{"formula": "Ti21Mo7N30", "sg": "P-31m", "xc": "r2SCAN", "remark": "the magnetic order is undecided", "site magnetic moment (max.) [μB]": 0.59, "saturation magnetization [T]": 0.02, "absolute value of the spin polarization at EF [%]": 8, "energetic preference for ferromagnetism over the lowest-lying alternative ordering [meV per magnetic atom]": 0.0}
{"formula": "Mg9Co3Ga4O9", "sg": "P4/mmm", "xc": "r2SCAN", "remark": "the magnetic order is undecided", "site magnetic moment (max.) [μB]": 0.87, "saturation magnetization [T]": 0.03, "absolute value of the spin polarization at EF [%]": 18, "energetic preference for ferromagnetism over the lowest-lying alternative ordering [meV per magnetic atom]": -3}